Simulation summary

W8Mo5Te26 (space group Ama2) | r²SCAN+rVV10 | E_f -0.15 eV atom⁻¹
Mg5Rh6As6 (space group Im-3m) | PBEsol | ρ 7.20 g/cm^3 | N(EF) 0.33 per eV per atom
MnRu2Te (space group Fm-3m) | r2SCAN | E_f 0.00 eV atom⁻¹
BeGe3N3F5 (space group P-31m) | DD-RSH-CAM with spin-orbit coupling | calculated DD-RSH-CAM Eg(min. direct) − Eg(fundamental) 0.00 eV
PdAuSb3 (space group Pm) | r2SCAN | net magnetization 0.00 μB per atom
RbK6Li5Ba5Zn6GeF36 (space group Cm) | r²SCAN, harmonic | softest optical mode frequency at the Γ point (r2SCAN, negative for an unstable mode) 27 cm⁻¹ | highest zone-centre mode frequency from r²SCAN, neglecting LO–TO splitting 516 cm⁻¹ | r2SCAN minimum phonon frequency ω_min over cell-doubling modes (< 0 if imaginary) 20 cm⁻¹ | phonon ω_min (r2SCAN, negative if imaginary, else 0) 0 cm⁻¹ | highest frequency in the r²SCAN phonon dispersion 519 cm⁻¹ | r²SCAN mean phonon frequency 216 cm⁻¹
Ni2Cu2Zn3Ge (space group Pn-3m) | r²SCAN+rVV10 | bulk modulus B 160 GPa
CuReO4 (space group P-43m) | r²SCAN+U+rVV10 | cell volume per atom 13.3 Å³ per atom
MgV2O3 (space group Immm) | HSE06 | highest magnetic moment on any atom 2.18 μ_B | magnetisation μ0M 0.00 T | FM stabilisation energy against the most favourable competing order -291 meV per magnetic atom
O3-NaTiO2(0001) surface | LDA | electron work function 3.03 eV
IrSe2 (space group P-3m1) | r2SCAN | shear modulus 26 GPa | elastic modulus 69 GPa
Cu3VSe4(1 1 1) surface (space group Fmm2) | r2SCAN (remark: may be polar) | E_surf 0.52 J/m^2
RbAsF6 (space group R-3m) | r2SCAN | bulk modulus B 16 GPa
Rb2ZnSiH6 (space group R-3m) | HSE06 | calculated band gap Eg 4.30 eV
Ca2MgPd13Si2 (space group P4/mmm) | r2SCAN | E_f -0.60 eV atom⁻¹
Co2MnN3 (space group I-4m2) | r2SCAN | bulk modulus B 167 GPa
Li2CdGeO4 (space group I-42m), H in an interstitial position | the study of a defect in DD-RSH-CAM (with r²SCAN's lattice and size correction) | depth of the hydrogen interstitial donor level below the conduction band edge, from DD-RSH-CAM 0.48 eV | DD-RSH-CAM acceptor ionisation energy of the defect, measured from the valence band edge 5.29 eV | depth of the deepest CTL from the closest band edge (DD-RSH-CAM functional) 0.48 eV | H⁺ interstitial formation energy for EF at the top of the valence band (DD-RSH-CAM, chemical potential set by H2 gas) -3.02 eV
W4CoIr3 (space group Pmm2) | r2SCAN | net magnetization 0.00 μB per atom
Bi2GeO5 (space group Cmc2_1) | a calculation of effective masses (r²SCAN on HSE06's structure, without spin-orbit coupling) | electron DOS mass 1.06 m_0 | hole DOS mass 2.78 m_0 | direction-averaged hole mass 2.33 m_0 | minimum interband spacing to the next-higher band over near-edge electron states 1.00 eV | lightest principal electron mass 0.42 m_0 | electron effective mass in the heaviest direction 6.03 m_0
Ga4Al2O7 (space group Cmc21) | HSE06 | net magnetization 0.00 μB per atom
Cs3CuU4V4O24 (space group P1) | r2SCAN | ρ 5.29 g/cm^3 | crystal binding energy relative to isolated atoms 6.01 eV atom⁻¹
V2O5·3H2O(0 0 1) surface (space group C2) | r²SCAN+rVV10 | VBM depth below vacuum (semi-local functional) 8.94 eV | electron affinity Eea calculated with a semilocal XC functional 6.87 eV
FeBe2(1 1 1) surface (space group Fd-3m) | RPBE | Ead of N using RPBE -0.68 eV
BaB2O4 (space group C2/c) | r²SCAN+rVV10 | shear modulus 28 GPa | elastic modulus 74 GPa; vs observed: BaB2O4 (β, R3): shear modulus 11 GPa, Young's modulus 30 GPa